crystal, space group, theory, maximum on-site magnetic moment [Bohr magnetons], net magnetization [T], energy by which FM order is favored over the best competing order [meV per magnetic atom]
CrP2O6, C2/c, r2SCAN+U, 3.16, 0.00, -11